Computed values

r²SCAN predicts that a Zn atom (bonded to 4 O at 1.94 to 2.07 Å) in amorphous In-Zn-O with In:Zn = 2:1 (defect-free, quenched sample 3) (remark: such values missed their lab check; a learned potential made the glass) has an electric quadrupole interaction constant C_Q(⁶⁷Zn) of 9.5 MHz and a quadrupolar asymmetry parameter ηQ of 0.87.
HSE gives Pd at the Zr position in monoclinic zirconium oxide [P2₁/c] (net spin 0 μB at charge 0 and 1 μB at charge -1) a generalised configuration coordinate offset ΔQ between the 0 and -1 charge states of 1.97 amu^½ Å and a largest atomic displacement between the 0 and -1 charge states of 0.24 Å.
HSE06 on r2SCAN+rVV10 geometries gives Sc-doped monoclinic Hf₀.₅Zr₀.₅O₂ (P21/c) with Sc on 12.5% of cation sites and charge-compensating vacancies on 3.12% of O sites (clamped to the polar phase's (111) plane at +2% biaxial strain, in its own lowest orientation, one quasi-random Hf14Zr14Sc4O62 cell) (remark: not checked against measurements) a calculated band gap (counting any defect levels) of 5.13 eV.
r²SCAN predicts that Hf at the Ta position in tantalum mononitride [P6̄2m] (the lowest of the inequivalent sites) (remark: not checked against measurements; may not be converged with the cell's size) has a defect formation energy of dissolved Hf, chemical potentials fixed by bulk Hf and bulk Ta of -1.50 eV.